| crystal | space group | theory | lowest optical phonon at the zone centre (negative if imaginary) [cm⁻¹] |
|---|---|---|---|
| HfPdCuIn | F-43m, cubic | PBEsol | 115.8 |
| C15 CaRh2 | - | PBEsol | 95.87 |